Simulation summary

* 4H-SiC (space group P63mc), Mg on Si's site next to Mg on Si's site, 4H polytype, charge 0, spin 2, on the hexagonal site of Si and the quasi-cubic site of Si, about C1 symmetry, nucleus: C with 2 Si at 1.81 to 1.82 Å and 2 Mg at 2.06 to 2.09 Å, with the most spin: HSE06 hybrid DFT (remark: a state with opposed spins is lower; the ground state is unsure) A$_{iso}$(¹³C) 12.2 MHz, dipolar part of the ¹³C hyperfine interaction, (A∥ − A$_{iso}$)/2 12.3 MHz, N↑ − N↓ in the atom's Voronoi cell 0.668 electrons, s contribution to the site's PAW-sphere spin magnetisation 0.019 electrons, atomic p spin population ρ$_{p}$ (PAW sphere) 0.361 electrons
* C (space group Fd-3m), Zn on C's site, charge -1, spin 1/2, about C3v symmetry, nucleus: C with 4 C at 1.53 to 1.54 Å, 3.73 Å from the atom with the most spin, mean of 3 alike: DD-PBE0 on HSE06 geometries A$_{iso}$(¹³C) 4.65 MHz, dipolar part of the ¹³C hyperfine interaction, (A∥ − A$_{iso}$)/2 1.12 MHz, N↑ − N↓ in the atom's Voronoi cell 0.007 electrons